Q: What does DFT (LDA) give for ordered NbS$_{0.5}$Se$_{1.5}$ (P3m1, #156)?
A: The density of states within about 0.2 eV of the Fermi energy is 0.872 states/eV per atom.

Q: What does optB88-vdW give for CsCu$_4$S$_3$ (P4/mmm, #123) (remark: doubtful: the average over energy may be far from the value at the Fermi level itself, and can even change the other way)?
A: The density of states within about 0.2 eV of the Fermi energy is 0.564 states/eV per atom.

Q: What does WC give for BaLaTi$_2$O$_5$ (P4/mmm, #123)?
A: The density of states within about 0.2 eV of the Fermi energy is 0.379 states/eV per atom.

Q: What does HSEsol give for PtTe$_5$ (P2/m, #10) (shear strain of +1.12% between the [010] and [100] directions)?
A: The density of states within about 0.2 eV of the Fermi energy is 0.127 states/eV per atom, the strain energy is 0.414 meV/atom and the σ$_{shear}$ is 0.440 GPa.

Q: What does DFT (LDA) give for YCu$_5$Te (P4/mmm, #123) (in the YPd$_5$Te lattice)?
A: The density of states within about 0.2 eV of the Fermi energy is 0.445 states/eV per atom.

Q: What does DFT-PBEsol give for NbPtSi (P4/nmm)?
A: The density of states within about 0.2 eV of the Fermi energy is 0.500 states/eV per atom, the polycrystalline shear modulus in the Voigt-Reuss-Hill approximation is 98.48 GPa, the aggregate Young's modulus Y (VRH) is 258.4 GPa, the stiffness matrix element C11 is 311.2 GPa, the stiffness matrix element C12 is 219.1 GPa and the stiffness matrix element C13 is 147.4 GPa.

Q: What does r2SCAN+rVV10 give for CrFe$_4$Co (F$\bar{4}$3m, #216) (in the CrFe$_4$Pd lattice)?
A: The density of states within about 0.2 eV of the Fermi energy is 1.240 states/eV per atom, the spin polarisation of the electronic states near the Fermi level is 46.33 % and the largest local magnetic moment (spin contribution) is 3.037 μB.

Q: What does DFT-PBEsol give for CaScCu2Pb2 (P-3m1)?
A: The density of states within about 0.2 eV of the Fermi energy is 0.486 states/eV per atom.

Task: estimate the DFT (LDA) result for Zr2Fe2Al (Immm) (+3% uniaxial strain along [100], other dimensions held).
Answer: density of states within about 0.2 eV of the Fermi energy 0.773 states/eV per atom

Task: estimate the DFT-HSE06 result for RhPdZnAl (P4mm) (+1.5% uniaxial strain along [110]).
Answer: density of states within about 0.2 eV of the Fermi energy 0.210 states/eV per atom, ⟨v$_F$⟩ 8.217 10⁵ m/s, strain energy 2.308 meV/atom and uniaxial tensile stress (negative in compression) 3.535 GPa

Q: What does DFT-r2SCAN give for CoPt$_3$ (Pm$\bar{3}$m, #221) (biaxially strained by +1.5% in the (001) plane)?
A: The density of states within about 0.2 eV of the Fermi energy is 0.802 states/eV per atom, the ⟨v$_F$⟩ is 4.107 10⁵ m/s, the spin polarisation of the electronic states near the Fermi level is -11.91 %, the largest local magnetic moment (spin contribution) is 2.296 μB, the strain energy is 6.006 meV/atom and the half-trace of the in-plane stress tensor (compression negative) is 4.257 GPa.
In experiments on unstrained CoPt3 (Cu3Au type, Pm-3m), the ordered moment is 1.64 μB (for Co, atomically ordered).

Q: What does DFT (LDA) give for PdAuCuIn (Pmmm, #47)?
A: The density of states within about 0.2 eV of the Fermi energy is 0.397 states/eV per atom and the ⟨v$_F$⟩ is 7.232 10⁵ m/s.

Task: estimate the DFT (LDA) result for NbSnS$_2$Se$_2$ (P$\bar{3}$m1, #164).
Answer: density of states within about 0.2 eV of the Fermi energy 0.345 states/eV per atom

Q: What does DFT-PBEsol give for Y$_2$CuAu (Fm$\bar{3}$m, #225)?
A: The density of states within about 0.2 eV of the Fermi energy is 0.563 states/eV per atom and the ⟨v$_F$⟩ is 4.340 10⁵ m/s.

Q: What does DFT (LDA) give for Ta$_4$NbMoC$_3$ (P3m1, #156) (remark: doubtful: the k-mesh, or the interpolation on it, may be too coarse)?
A: The density of states within about 0.2 eV of the Fermi energy is 0.323 states/eV per atom.

Task: estimate the DFT-r2SCAN result for SrCuIn$_2$Ge (I4mm, #107) (in the SrAuIn$_2$Ge lattice).
Answer: density of states within about 0.2 eV of the Fermi energy 0.219 states/eV per atom

Q: What does DFT-r2SCAN give for Mg$_2$Y$_3$Sc (P4/mmm, #123) (uniaxially strained by +1.5% along [100])?
A: The density of states within about 0.2 eV of the Fermi energy is 1.419 states/eV per atom, the strain energy is 0.830 meV/atom and the uniaxial tensile stress (negative in compression) is 0.482 GPa.

Q: What does r2SCAN+SOC give for NbTiMo$_2$ (Imm2, #44) (in the NbWMo$_2$ lattice)?
A: The density of states within about 0.2 eV of the Fermi energy is 0.865 states/eV per atom and the ⟨v$_F$⟩ is 4.167 10⁵ m/s.

Q: What does DFT (LDA) give for Sc$_2$GeTe (P6$_3$/mmc, #194)?
A: The density of states within about 0.2 eV of the Fermi energy is 0.222 states/eV per atom.

Q: What does BLYP give for Ca$_2$Au (Cmce, #64)?
A: The density of states within about 0.2 eV of the Fermi energy is 0.833 states/eV per atom.

Task: estimate the DFT-HSE06 result for Ti$_2$Ru$_3$Al (P4/mmm, #123).
Answer: density of states within about 0.2 eV of the Fermi energy 0.311 states/eV per atom

Task: estimate the HISS result for LaScZn$_2$ (Fm$\bar{3}$m, #225) (remark: doubtful: the average over energy may be far from the value at the Fermi level itself, and can even change the other way).
Answer: density of states within about 0.2 eV of the Fermi energy 0.728 states/eV per atom

Task: estimate the MS2 result for TaPt (P4/mmm, #123).
Answer: density of states within about 0.2 eV of the Fermi energy 0.535 states/eV per atom and ⟨v$_F$⟩ 6.382 10⁵ m/s

Task: estimate the DFT-r2SCAN result for CdZnGaAl$_2$ (I4mm, #107).
Answer: density of states within about 0.2 eV of the Fermi energy 0.223 states/eV per atom, direction-averaged ω$_p$ 7.113 eV, unscreened plasma energy in the basal plane 8.044 eV, Drude ħω_p (c-axis component) 4.731 eV, orientation-averaged ρλ product 12.68 10⁻¹⁶ Ω m² and resistivity–mean free path product in the basal plane 9.916 10⁻¹⁶ Ω m²

Q: What does AM05 give for VPd$_2$ (Immm, #71) (uniaxially strained by -1.6% along [001])?
A: The density of states within about 0.2 eV of the Fermi energy is 0.817 states/eV per atom, the ⟨v$_F$⟩ is 4.085 10⁵ m/s, the strain energy is 2.644 meV/atom and the uniaxial tensile stress (negative in compression) is -3.851 GPa.

Q: What does DFT-PBEsol give for AlGa$_3$N$_3$As (Cm, #8) (in the AlGa$_3$N$_3$P lattice)?
A: The density of states within about 0.2 eV of the Fermi energy is 0.068 states/eV per atom.

Task: estimate the optPBE-vdW result for ordered Sr$_{0.5}$Ca$_{0.5}$Cd (Fm$\bar{3}$m, #225) (in the SrCaAg$_2$ lattice).
Answer: density of states within about 0.2 eV of the Fermi energy 0.676 states/eV per atom and ⟨v$_F$⟩ 5.700 10⁵ m/s

Q: What does DFT-HSE06 give for Au3Cu (P4/mmm)?
A: The density of states within about 0.2 eV of the Fermi energy is 0.230 states/eV per atom and the ⟨v$_F$⟩ is 12.14 10⁵ m/s.

Task: estimate the HISS result for ordered Pd$_2$Ge$_{0.5}$Si$_{0.5}$ (P4/mmm, #123).
Answer: density of states within about 0.2 eV of the Fermi energy 0.217 states/eV per atom

Task: estimate the r2SCAN+SOC result for YRhBC (P4/nmm, #129).
Answer: density of states within about 0.2 eV of the Fermi energy 0.383 states/eV per atom

Task: estimate the DFT-PBEsol result for LaY2Ga (P4/mmm).
Answer: density of states within about 0.2 eV of the Fermi energy 0.956 states/eV per atom, ⟨v$_F$⟩ 3.133 10⁵ m/s, polycrystalline shear modulus in the Voigt-Reuss-Hill approximation 29.09 GPa, aggregate Young's modulus Y (VRH) 71.21 GPa, stiffness matrix element C11 83.49 GPa and stiffness matrix element C12 18.61 GPa

Task: estimate the DFT-HSE06 result for Cu$_2$Ge (P$\bar{6}$2m, #189).
Answer: density of states within about 0.2 eV of the Fermi energy 0.209 states/eV per atom